At the PBEsol ΔSCF on r2SCAN+rVV10 geometries level, a surface O atom (bonded to 2 Ru, and to Ti of the adsorbate; 0.4 Å above the adsorbate-free surface's top heavy atom) beside intact adsorbed TiF4 on Ru(0001)-p(2×2)-O (θ = 1/4, hcp sites) (coverage 0.99 × 10¹⁴ cm⁻²) (remark: its lab check passed, but had no case like this; a bond of the surface opens) shows an O 1s core-level binding energy (CLBE, Fermi-level reference, aligned to one measured peak) of 530.29 eV.